1. diamond cubic Si, Zn at a substitutional site neighboring interstitial Si, μ_tot(q = +2) = 0 μB, μ_tot(q = +1) = 1 μB: DFT-r2SCAN (remark: it has rearranged away from the named sites) configuration coordinate displacement ΔQ for the +2/+1 transition 0.28 amu^½ Å, maximum ionic displacement between the +2 and +1 charge states 0.01 angstrom
2. uncoated rutile-phase SnO2(110), ordered monolayer of the alcohol C8H18O (R-OH → RO* + H*, R = octyl, H* on a surface anion), 2-molecule cell, 3.11 molecules/nm²: optB88-vdW on rev-vdW-DF2 geometries (remark: this kind of calculation missed its lab check; sensitive to the slab's thickness; such changes were mostly too negative) surface-dipole contribution to the work function change on coating (vacuum-level step, no band bending) -1.20 eV
3. Al(C2H5)Cp adsorbed on Al/Ru-terminated RuAl(110): rev-vdW-DF2 (remark: an adsorbate's ring lies on the surface, and has nearly left its metal; some starts fell apart, so it may be short-lived) shortest Al-Ru distance (adsorbate Al, surface Ru) 2.52 angstrom, shortest Al-Al bond length at the adsorbate/surface interface 2.61 angstrom, shortest C-Ru distance (adsorbate C, surface Ru) 2.23 angstrom, shortest C-Al distance (adsorbate C, surface Al) 2.29 angstrom, maximum Al–C bond distance in the adsorbate 2.21 angstrom, length of the longest C-C bond within the adsorbed species 1.53 angstrom
4. *CH3C(CH)OH → *CH3C(C)OH + *H over Ir(100): r2SCAN+rVV10//rev-vdW-DF2 (remark: not checked against measurements) ΔE of reaction with adsorbates at infinite separation -0.60 eV
5. unsupported (100) nanosheet comprising 6 cationic layers of orthorhombic Pca21-ZrO2, polar axis ∥ c, double-sided H2O adsorption at 2 per 26 Å² per face: one-shot HSE06 on r2SCAN+rVV10 orbitals and geometries (remark: the same calculation in r2SCAN+rVV10 missed its lab check; the bare film is only metastable) ΔE_ads per H2O vs. the bare slab (exothermic if negative) -1.109 eV
6. transition state for the gas-phase protolysis reaction W(NH2)2Br3 + NH3 → W(NH2)3Br2 + HBr, along the doublet reaction coordinate: ωB97X-D3(BJ) imaginary frequency magnitude 519 cm^-1, Hirshfeld fragment charge (first reactant) -0.08 e, integrated spin density on the atoms of reactant 1 0.97
7. As in place of one Ru atom 0.3 Å below the Ru(10-11) surface: RPBE on rescaled rev-vdW-DF2 geometries (remark: the same calculation in rev-vdW-DF2 missed its lab check on pure metals) ΔE for host + AsH3(g) → host with As in place of one Ru + 3/2 H2(g) + Ru(s) -1.58 eV, segregation energy E_seg with respect to the same type of site at a depth of 4.4 Å (negative if this site is favoured) -2.01 eV
8. CH3OH* dissociation to CH3O* + H* on CH2CHCH2/Mo(321) with 2.7 CH2CHCH2 species/nm², slab area 1.11 × 10⁻¹⁴ cm² per cell: harmonic transition-state theory on r2SCAN+rVV10//rev-vdW-DF2 (remark: the same calculation in rev-vdW-DF2 missed its lab check on clean surfaces' barriers; any barrier to entering the layer is left out) decadic logarithm of the reactive sticking coefficient at 300 °C in the absence of blocking by the layer 0.0
9. amorphous In-Ga-Zn-O (In:Ga:Zn = 3:1:1), Ga atom (with a share of the trapped electrons; neighbours O at 1.91, 1.91 and 2.01 Å; nearest metal In at 2.86 Å; 1.44 Å from the defect) at an O vacancy with one H 2.9 Å away (charge -1; as H on metal; the missing O was bonded to 2 In, 1 Ga and 1 Zn; the metals nearest to the vacant site are Ga at 1.4 Å, In at 2.0 Å, In at 2.2 Å, Zn at 2.4 Å and Ga at 3.2 Å): HSE06 ΔSCF on r2SCAN geometries (remark: not checked against measurements; a learned potential made the glass; the structure isn't a minimum in HSE06; it may ionize in a larger cell; metals trap two of the electrons, and in HSE06 such forms are almost never as stable as charge +1; without the cell's charged background, about 0.2 eV higher per unit of positive charge) XPS chemical shift ΔE_b of the Ga 2p level relative to its mean in the defect-free film -0.58 eV
10. the reaction SiH3CH3* → SiH2CH3* + H* on Si-terminated PtSi(011) (axes b < a < c) precovered with 5.1 F per nm², 1.58 nm² cell: r2SCAN+rVV10//rev-vdW-DF2 (remark: the same calculation in rev-vdW-DF2 missed its lab check on clean surfaces' barriers; it may split as it lands) activation barrier relative to the adsorbed reactant 0.39 eV
11. one additional Br atom incorporated in an amorphous TaN matrix, zero-point energy omitted, average of the model structures: DFT-r2SCAN (remark: not checked against measurements; a saddle's energy may be too low, if the glass itself settled; a cell of the glass isn't fully settled; the settled glass's own saddles weren't calculated, which makes the barrier unsure; for H in metallic glasses such barriers are mostly above the measured ones; a learned potential made the glass) per-atom permeation barrier relative to gaseous Br2 5.46 eV
12. hexagonal AlN (P63mc) in which Ge substitutes for 1.39% of the Al (dopant concentration 6.7×10²⁰ cm⁻³), neutral dopants on a regular lattice, r2SCAN cell of the dopant-free crystal, SOC off: TASK on r2SCAN geometries (remark: not checked against measurements) E_V(doped) − E_V(undoped) with the host cores aligned -0.004 eV, spectral weight P_Km(k) of the valence band edge state 98 %, fraction of the valence band edge state on germanium 0.3 %, valence band edge spin splitting (minority minus majority) 0.022 eV
13. shorted MIM capacitor with a wurtzite Al0.67Sc0.33N(0001) dielectric and Ni(111) electrodes, single-domain ordered alloy film of 8 cation planes, less abundant cation in zigzag chains, atomically sharp contacts to fcc nickel strained to the film, first plane at the interface P points away from: r2SCAN+rVV10 (remark: not checked against measurements) mean Bader charge per cation in cation plane 1 2.20 e, mean Bader charge per cation in cation plane 2 2.23 e, mean Bader charge per cation in cation plane 3 2.23 e, mean Bader charge per cation in cation plane 4 2.23 e, mean Bader charge per cation in cation plane 5 2.23 e, mean Bader charge per cation in cation plane 6 2.23 e
14. amorphous La2Si2O7, reaction Si-O + H2S → Si-SH + H-O of one molecule with one Si-O bond, at one typical bond: rev-vdW-DF2 on r2SCAN+rVV10 geometries (remark: the same calculation in r2SCAN+rVV10 missed its lab check on reaction energies; a learned potential made the glass; the search is unsure in glasses with a metal; many such bonds gave no path) net reaction energy E_rxn (reference: molecule in vacuum and empty glass matrix, negative values favorable) 1.86 eV
15. paired Nb_W and P_Se substitutionals at adjacent sites in free-standing monolayer 2H-WSe2: DFT-HSE06 charge state with the lowest formation energy at midgap E_F -1 e, q_max (stable charge states) 0.00 e, minimum stable charge state -2 e
16. the transition state of the gas-phase silylation Mo(N(CH3)2)4 + Si2H6 → Mo(N(CH3)2)3(SiH3) + SiH3N(CH3)2, triplet path: ωB97X-V breaking Mo–N bond length 2.14 angstrom, Mo–N Mayer BO (bond being broken) 0.46, r_Si–Si (bond being broken) 2.56 angstrom, MBO of the breaking Si–Si bond 0.70, interatomic distance R(Mo-Si) of the incipient bond 2.96 angstrom, Mayer's bond order for the nascent molybdenum-silicon bond 0.37
17. 3C-CSi, B substituting for Si neighboring C on the Si site, ground-state configuration in each charge state: DFT-HSE06 (remark: not checked against measurements) trace of the relaxation volume tensor for q = +1, E_F at the VBM -12.8 Å^3, relaxation volume in charge state +1 with the Fermi level at the conduction band minimum -13.3 Å^3, biaxial strain coefficient of the defect formation energy ((001) plane, tensile positive), lowest value over all orientations, charge state +1, Fermi energy at the valence-band edge 229 meV/%, biaxial strain coefficient of the defect formation energy ((001) plane, tensile positive), highest value over all orientations, charge state +1, Fermi energy at the valence-band edge 282 meV/%, strain sensitivity of the defect formation energy under [110] uniaxial tensile stress, signed minimum over orientations (q = +1, Fermi level at VBM) 66 meV/%, maximum strain derivative of the defect formation energy over orientations, uniaxial tension along [110], charge state +1, Fermi level at the VBM 177 meV/%
18. Ga2O3 (amorphous), reaction Ga-O + H2 → Ga-H + H-O of one molecule with one Ga-O bond, final state of the reaction at one typical site: 1.87 Å bond, attacked Ga with 4 O neighbors, leaving O with 3 Ga neighbors, angles to the bond 111° and 121°: r2SCAN+rVV10 (remark: a learned potential made the glass; other bonds change too; reducing the cations instead may be far more favourable) Bader effective charge of the Ga being attacked 1.86 e, atoms-in-molecules (AIM) net charge of the leaving oxygen -1.32 e, atoms-in-molecules (AIM) net charge of the molecule's attacking hydrogen -0.48 e, partial charge (Bader) on the transferred H 0.64 e
19. tetragonal (P42/nmc) ZrO2 with Y on 3.12% of the cation sites and H on 1.56% of the anion sites, stress-free, one quasi-random Zr31YO63H cell: DFT (LDA) (remark: the same calculation in r2SCAN+rVV10 missed its lab check) ΔE relative to the polar Pca2_1 phase 7.0 meV per formula unit
20. Al4Ca (I4/mmm), rearranged configuration of C initially on the Ca site: LAK + defect scattering theory (remark: not checked against measurements; a host atom left its site as it relaxed; may depend on the cell's size) isotropic average of the dilute-limit defect resistivity per at.% 88.1 μΩ cm per at.%
21. thermal ALD of CoSi2 on Co/Si-terminated CoSi2(110) from Co(CH2CHCH2)(CO)3, then SiH3CH3, doses: 10 Pa for 2 s then 100 Pa for 10 s, with 5 s purges: a mean-field microkinetic model on r2SCAN+rVV10//rev-vdW-DF2 (worse than guessing on published processes) (remark: this model missed its lab check; the model has no sink for the precursor's carbon, so any that stays limits growth; no growth of CoSi2, with solid C favoured; that may be false, as this functional puts deposition too far uphill; not yet steady) net Co growth per cycle at 400 °C 0.00 atoms/nm², net Si growth per cycle at 400 °C 0.00 atoms/nm²
22. α-cristobalite SiO2 (101) with silanol number α_OH = 4.9 nm⁻² (single silanols), S atom (in FeHS; bonded to H and Fe; accepting an H bond from O) of the adsorbed product of the step O-Fe(C5H5)* + H2S → O-Fe(SH)* + CpH (earlier: FeCp2 binds at O-H and loses Cp as CpH), at a coverage of 0.61/nm²: r2SCAN ΔSCF on r2SCAN+rVV10 geometries (remark: its lab check passed, but had no case like this; the product may have lower forms; less sure, as electrons probably drifted into a level that the hole pulls down) S 2p3/2 core-level binding energy (CLBE, from the surface's pre-adsorption vacuum level, aligned to one measured peak) 168.08 eV
23. zinc-blende AlP, Na substituting for Al: DD-RSH-CAM (remark: a further charge may be stable) highest thermodynamically stable charge state 1 e
24. (10-10)-oriented B2Zr surface (P6/mmm), AlB2-type structure, 16.5 Å thick slab, stepped surface, 3.17 × 7.10 Å cell, B atom 2.41 Å below the topmost atom: DFT-r2SCAN (remark: r2SCAN probably overstates the clean faces' magnetism) net Bader charge -0.82 e, nearest-neighbour B-B distance 1.823 angstrom, atomic magnetic moment 0.00 Bohr magnetons
25. a-Al2O3 on a-SiO2, O atom (bonded to 3 Si at 1.70 to 1.81 Å; 3.6 Å from the defect's centre; 3.6 Å into the amorphous SiO2 from the interface) at an O vacancy (charge +2; 2.9 Å into the amorphous SiO2 from the interface) in a stack: HSE06 ΔSCF (remark: atoms' shifts narrowly missed their lab check; one small model of the interface; includes this model's interface dipole) O 1s binding energy shift relative to the average inside the defect-free amorphous Al2O3 3.98 eV
26. Si–O bond hydrolysis of Si(OH)3-OH in water, extra explicit H2O: 6, medium: pure water, mechanism: associative: r2SCAN-D4/SMD//B3LYP-D4 (remark: this method missed its lab check; the change with temperature is unreliable) per-bond log10 TST rate (rate in s⁻¹) in water alone at T = 80 °C 2.1, per-bond log10 TST rate (rate in s⁻¹) in water alone at T = 160 °C 2.1
27. amorphous In-Ga-Zn-O (In:Ga:Zn = 3:1:2), O atom (bonded to 2 In, 1 Ga and 1 Zn; 3.14 Å from the defect) at interstitial H (charge -1; as a hydroxyl; nearest metals Zn at 2.4 Å, Zn at 2.5 Å, Ga at 2.9 Å, Ga at 3.2 Å and In at 3.3 Å): DFT-r2SCAN (remark: not checked against measurements; a learned potential made the glass; it may ionize in a larger cell; metals trap two of the electrons, and in HSE06 such forms are almost never as stable as charge +1; includes a lasting rearrangement of the glass; without the cell's charged background, about 0.2 eV higher per unit of positive charge; with the core hole its sign may differ) O 1s XPS binding energy shift (initial-state approximation) referenced to the mean of all O sites in the defect-free film -0.13 eV, initial-state O 1s core-level shift (CLS) from the same atom's binding energy in the pristine structure -0.23 eV
28. pristine β-Mo2N(001), etch step *NH2 + *NH → *N + NH3(g) (NH3 forming from NH2 and a neighbouring NH; once the site has reacted with 3 HBr), periodic surface cell, 1.44 nm² in area: RPBE//r2SCAN+rVV10 (remark: not checked against measurements; its electronic state is in doubt; other bonds change too; r2SCAN+rVV10's magnetism here may be an artefact; the initial surface may have a lower form; the surface is metastable, as it has a lower form) reaction energy including product desorption 0.67 eV, reaction energy excluding product desorption 0.20 eV
29. HfO2/Ge(001) interface, Ge atom (bonded to 1 O at 1.86 Å, 1 Cl at 2.11 Å and 2 Ge at 2.45 to 2.49 Å; bonded to the added Cl; 0.8 Å into the Ge from the interface) at a Ge dangling bond (backed by two Ge and one O) with added Cl (charge 0; 0.1 Å into the amorphous HfO2 from the interface) in a stack: HSE06 ΔSCF (remark: atoms' shifts narrowly missed their lab check; one small model of the interface) defect-induced shift in the Ge 2p binding energy of the same atom 0.37 eV
30. polar orthorhombic HfO2 (Pca21), Mg substituting for Hf neighboring Ti substituting for Hf, charge -1, spin 1/2, about C1 symmetry, nucleus: Mg with 7 O at 2.08 to 2.46 Å, part of the defect, 2.08 Å from the atom with the most spin: PBEsol on HSE06 geometries (remark: this charge is never the stable one; the electron may be partly the host's own; the isotropic part lacks core polarization) isotropic hyperfine constant a(²⁵Mg) 2.79 MHz, ²⁵Mg axial hyperfine parameter b (A∥ = a + 2b) -0.17 MHz
31. cubic diamond (C), Al at a substitutional site neighboring N at a substitutional site, charge -1, Cs symmetry, atom: the defect's N, with 2 C and 1 Al as neighbours: RPBE at r2SCAN's lattice largest wavenumber from the one-atom partial Hessian (rest of the lattice frozen) 1032 cm^-1
32. a-SiO2/a-InGaZnO4 stack (model 2), In atom (bonded to 5 O at 2.04 to 2.44 Å and 1 F at 2.30 Å; bonded to the added F; 1.3 Å into the amorphous InGaZnO4 from the interface) at an O vacancy with added F (charge +1; 0.5 Å into the amorphous SiO2 from the interface) in a stack: DFT-HSE06 (remark: one small model of the interface; includes a wider rearrangement of the stack) ground-state IAO charge of In 1.30 e